PBEsol on HSE06 geometries gives interstitial Al in alpha-Al2O3 in R-3c (charge -2, spin 1/2, about C3 symmetry, nucleus: Al with 3 O at 1.80 Å and 1 Al at 2.25 Å, part of the defect, 2.42 Å from the atom with the most spin) (remark: the state is in doubt; the isotropic part lacks core polarization) an isotropic ²⁷Al hyperfine coupling a of 387 MHz and an axial ²⁷Al hyperfine coupling b (A∥ = a + 2b) of 43.2 MHz. r2SCAN on HSE06 geometries gives a complex of the H interstitial and a vacancy on the N sublattice (H_i–V_N) in 2H-aluminium nitride (charge +1, spin 1/2, about C1 symmetry, nucleus: Al with 1 H at 1.76 Å and 3 N at 1.84 to 1.88 Å, 3.37 Å from the atom with the most spin) (remark: this charge is never the stable one; the isotropic part lacks core polarization) an isotropic ²⁷Al hyperfine coupling a of 21.1 MHz and an axial ²⁷Al hyperfine coupling b (A∥ = a + 2b) of 2.61 MHz.